Computed values

Calculations on the V_O-Nb_Hf complex in m-hafnium dioxide (on the O site with 4 Hf neighbours at a mean 2.20 Å, net spin 0 μB at charge +1 and 1 μB at charge 0) with DD-r2SCAN yield a ΔQ in the one-dimensional configuration coordinate diagram (+1/0) of 1.83 amu^½ Å and a largest single-atom relaxation between charge states +1 and 0 of 0.11 Å.
Calculations on the first transition state in the aqueous cleavage of the Si-N bond of Si(NH2)2F-NHSiH3 (a cluster model of silicon nitride) by water (helped by acetic acid) (3 further explicit waters, etchant at 1 mol/L, associative path; at this point: Si-O forms) with ωB97M-V/SMD//B3LYP-D4 yield a Si–N(leaving group) Wiberg bond index of 0.81, a partial charge on the central Si from IAO population analysis of 1.85 e, an IAO charge on the leaving N of -1.20 e and a Wiberg bond index (WBI) for the incipient Si–O bond of 0.17.
Calculations on N_i in wurtzite gallium(III) nitride [P63mc] (charge -1, Cs symmetry, local vibrational mode: the 2nd highest of 5, mostly of atoms other than the defect's N) with PBEsol at r2SCAN's lattice yield a vibrational frequency in the harmonic approximation of 892 cm-1.
Calculations on a surface N atom (bonded to 3 Ta, and to Hf of the adsorbate; level with the adsorbate-free surface's top heavy atom) beside the adsorbed product of the step N-H* + HfCl4 → N-HfCl3* + HCl on θ-TaN(0001), with a full layer of NH in the places of the next N (coverage 1.12 per nm²) with r2SCAN+rVV10 (remark: an idealized termination; the product may have lower forms) yield a d_min(N–Ta) of 2.05 Å, a N-Ta bond length (max) of 2.10 Å and a N–Hf bond length to the adsorbate of 2.08 Å.
Calculations on the H_i-V_Al complex in wurtzite aluminium nitride [P63mc] (charge 0, spin 1, about Cs symmetry, nucleus: Al with 4 N at 1.84 to 1.92 Å, 4.55 Å from the atom with the most spin) with PBEsol on HSE06 geometries yield a ²⁷Al nuclear quadrupole coupling constant (NQCC) of -4.63 MHz and a Voronoi spin population of the atom of 0.005 electrons.
Calculations on missing O atom near the interface of amorphous HfO2 with amorphous Al2O3 (5.0 Å into the amorphous Al2O3 from interface 1, total charge +2, reaction: H in the O vacancy + H on a nearby anion → the vacancy + H2) with HISS (remark: one path at one site in one model; not checked against measurements) yield an activation barrier in the forward direction of 1.25 eV, an activation energy for the reverse reaction, E_a,r of 0.35 eV and an energy of the final state relative to the initial state of 0.90 eV.
With HSE06 hybrid DFT, we obtain for yttrium and vanadium co-doped tetragonal-phase ZrO2 (P42/nmc), at 3.12% and 3.12% of cation sites, respectively (stress-free, one quasi-random Zr30YVO64 cell) (remark: not checked against measurements) a min(a_pc, b_pc, c_pc) of 5.082 Å, a middle pseudocubic lattice parameter of 5.086 Å and a long-axis lattice parameter of the pseudocubic cell of 5.203 Å.
With r2SCAN+rVV10, we obtain for O adatom on clean β-Si3N4(0001) (coverage 0.67 per nm²) (remark: the surface is metastable, as it has a lower form; a bond of the surface opens) an adsorbate net charge from Bader analysis of -1.67 e, an adsorption-induced vacuum level shift of -0.06 eV and a size of the Hirshfeld-partitioned spin moment on the adsorbed species of 0.00 Bohr magnetons.
With r2SCAN+rVV10, we obtain for P21/c ZrO2 with 18.8% of the cations replaced by Fe, charge-balanced by O vacancies at 4.69% site concentration (stress-free, one quasi-random Zr26Fe6O61 cell) (remark: not checked against measurements; an electronic state is unsure) a one third of the trace of the optical dielectric tensor of 5.06.
Calculations on a C atom (in C14H16Ru; bonded to 2 C and Ru, and to 2 Ru of the surface) of reacted Ru(EtCp)2 (split into C14H16Ru (on Ru) and 2 × H (on Ru)) on bare Ru(0001) (coverage 0.99 per nm²) with r2SCAN+rVV10 (remark: other products may be lower) yield a minimum bond distance r_min(C–C) of 1.45 Å, a largest bond length d(C–C) of 1.46 Å, an interatomic distance between bonded C and Ru atoms of 2.27 Å, a shortest adsorbate–surface C–Ru distance of 2.08 Å, a longest C–Ru bond length to the surface of 2.43 Å and a height above the topmost non-hydrogen atom of the adsorbate-free surface of 1.9 Å.
Calculations on a Zn atom (bonded to 4 O; to 5 O without the defect; 3.78 Å from the defect) at interstitial H (charge -1; as a hydroxyl; nearest metals Zn at 2.3 Å, In at 2.6 Å, Zn at 2.9 Å, In at 2.9 Å and Ga at 2.9 Å) in low-density amorphous structure of InGaZnO4 at 5.53 grams per cubic centimetre with HSE06 on r2SCAN geometries (remark: such values missed their lab check; a learned potential made the glass; metals trap two of the electrons, and in HSE06 such forms are almost never as stable as charge +1) yield a ⁶⁷Zn quadrupolar coupling constant C_Q of 28.3 MHz.
With r2SCAN-D4//ωB97X-D3(BJ), we obtain for the gas-phase ion-pair formation e⁻ + Zn(iBu) → Zn⁺ + iBu⁻ + e⁻ (remark: not checked against measurements) a minimum energy thermochemically required for the reaction at 0 K of 10.10 eV.
With PBE0-D3(BJ), we obtain for gaseous InBr3(NH2Me) a μ of 5.89 D, an energy of the highest-lying occupied molecular orbital of -8.06 eV, a calculated HOMO-LUMO separation of 6.16 eV, a zero-point vibrational energy of 183.7 kJ/mol, a standard molar entropy at 298 K of 455 J/(mol K) and a harmonic wavenumber of the most intense infrared absorption of 1032 cm-1.
With B3LYP-D4/C-PCM, we obtain for the fourth transition state in the aqueous cleavage of the Si-N bond of Si(NH2)3-NH2 (a cluster model of silicon nitride) by water (helped by H2SO4) (3 further explicit waters, etchant at 1 mol/L, its parts already together, associative path; at this point: Si-N breaks) a Si–N_LG distance (LG: leaving group) of 3.012 Å and an absolute value of the imaginary frequency of 48 cm-1.
Calculations on an O atom (bonded to 2 Ga and 1 Zn; 4.00 Å from the defect) at an O vacancy (charge +2; the missing O was bonded to 2 In and 2 Zn; nearest metals Zn at 1.7 Å, In at 2.6 Å, Ga at 3.0 Å, Zn at 3.1 Å and Zn at 3.2 Å) in amorphous In-Ga-Zn-O (In:Ga:Zn = 1:1:2) with HSE06 on r2SCAN geometries (remark: such values missed their lab check; a learned potential made the glass; includes a lasting rearrangement of the glass) yield a ¹⁷O C_Q of 5.74 MHz.
Calculations on the gas-phase reaction cyclo[C(CH(CH3)2)CH2CH2C(CH3)CHCH] → cyclo[C(CH(CH3)2)CHCH2C(CH2)CHCH] + H2 with optB88-vdW//PBE0-D3(BJ) (remark: not checked against measurements) yield an enthalpy of reaction at 298 K of 98.3 kJ/mol.